Computed values

At the GGA-PBEsol level, a neutral N interstitial defect in Al8BC5 in R-3m, No. 166 (42-atom cell) (remark: doubtful: the average over energy may be far from the value at the Fermi level itself, and can even change the other way) shows a near-Fermi-level density of states (DOS, window half-width ≈ 0.4 eV) of 0.065 states/eV per atom.